SiO2 with an amorphous structure, reaction Si-O + H2S → Si-SH + H-O of one molecule with one Si-O bond, at one 1.64 Å bond picked for a low transition state, with the attacked Si bonded to 4 O, and the leaving O to 2 Si at an angle of 128° to the bond by r²SCAN+rVV10 (remark: not checked against measurements; a learned potential made the glass) -> energy of the molecule beside the bond before it reacts (relative to the free gas and the empty glass) -0.42 eV
low-density non-crystalline InGaZnO4 (mass density 5.53 g/cm³), O atom (bonded to 2 In and 1 Ga at 1.84 to 2.15 Å), defect-free, quenched sample 6 by r²SCAN with semicore states (remark: such values missed their lab check; a learned potential made the glass) -> quadrupole coupling C_Q of ¹⁷O 4.95 MHz
Ru(0001)-p(2×2)-O (θ = 1/4, hcp sites), surface Ru atom (bonded to 2 H, O and 9 Ru; 1.1 Å below the adsorbate-free surface's top heavy atom) beside reacted SiH4 (split into SiH2 (on Ru) and 2 × H (on Ru)), coverage 0.99 per nm² by r²SCAN ΔSCF on r²SCAN+rVV10 geometries (remark: its lab check passed, but had no case like this; other products may be lower) -> core-level Ru 3d5/2 binding energy (from the Fermi level, calibrated to one measured line) 279.98 eV, core-level Ru 3d5/2 binding-energy shift (relative to the substrate's own line) -0.02 eV, initial-state part of the Ru 3d5/2 shift (relative to the substrate's own line) 0.11 eV, final-state (screening) part of the Ru 3d5/2 shift (relative to the substrate's own line) -0.13 eV
Mo [Im-3m], N_i diffusion by r²SCAN+rVV10 + harmonic transition-state theory on rescaled r²SCAN geometries and vibrations (remark: the same calculation in r2SCAN missed its lab check on diffusivities) -> log10 of the diffusivity in m²/s (100 °C) -18.3, log10 of the diffusivity in m²/s (400 °C) -13.2, log10 of the diffusivity in m²/s (800 °C) -10.9, activation energy of diffusion (Arrhenius slope at 400 °C) 0.85 eV, log10 of the diffusion prefactor D0 in m²/s (400 °C) -6.9